## hexagonal niobium monotelluride [P6$_3$/mmc, No. 194]
r2SCAN results
remark: doubtful: it includes the strain energy of another functional's geometry
enthalpy of formation: -0.2 eV per atom